[WC] rock-salt AgCl (space group Fm-3m), (001) surface, 13.6 Å film (remark: doubtful: it includes the strain energy of another functional's geometry): surface energy = 0.19 J/m²
[PBE] SrPbZrTiO6 (100) surface (space group I-4), 8.6 Å thick film: surface energy = 0.91 J/m²
[LDA] CuPt-ordered InGaSb2 (space group R3m), (11-20) surface, 6.6 Å film: surface energy = 0.58 J/m²
[PBE] zinc silicon nitride (ZnSiN2) (space group R-3m), (11-20) facet, 8.5 Å thick film (remark: doubtful: it includes the strain energy of another functional's geometry): surface energy = 1.39 J/m²
[PBE] dicopper antimonide (Cu2Sb) (space group P4/nmm), (001) facet, 12.3 Å thick film: surface energy = 0.46 J/m²
[PET-OMat-S (machine-learned potential)] MnNiP (010) surface (space group Pnma), 5.2 Å thick film: surface energy = 1.69 J/m²
[optB88-vdW] VWSi4 (space group Cmmm), (010) surface, 15.6 Å film (remark: doubtful: it includes the strain energy of another functional's geometry): surface energy = 2.26 J/m²
[PBE] TaWO4 (space group Cmmm), (100) surface, 3.5 Å film: surface energy = 1.14 J/m²
[LDA] orthorhombic nickel monogermanide (110) surface, 8.7 Å thick film (remark: doubtful: it includes the strain energy of another functional's geometry): surface energy = 2.03 J/m²
[Stillinger-Weber (force field)] Cd5S4Se (11-20) surface (space group R3m), 8.3 Å thick film: surface energy = 0.88 J/m²
[PBEsol] β-Si3N4 (space group P63/m), (0001) surface, 4.4 Å film (remark: doubtful: it includes the strain energy of another functional's geometry): surface energy = 3.00 J/m² [expt.: Si3N4 (phase not stated): mean surface energy = 1.8 J/m² (clean powder)]
[PBE] W2Mo (space group C2/m), (100) surface, 9.5 Å film: surface energy = 3.63 J/m²
[r²SCAN] tellurium (Te) (space group Pm-3m), (111) facet, 10.9 Å thick film (remark: doubtful: it includes the strain energy of another functional's geometry): surface energy = 0.18 J/m²
[rSCAN] FeSi-type cobalt monosilicide (001) surface, 8.8 Å thick film (remark: doubtful: it includes the strain energy of another functional's geometry): surface energy = 2.06 J/m²
[MACE-MPA-0 (machine-learned potential)] AgScS2 (space group R3m), (11-20) surface, 7.5 Å film: surface energy = 0.47 J/m²
[LDA] InAlP2 (11-20) surface (space group P3m1), 10.0 Å thick film (remark: doubtful: it includes the strain energy of another functional's geometry): surface energy = 0.80 J/m²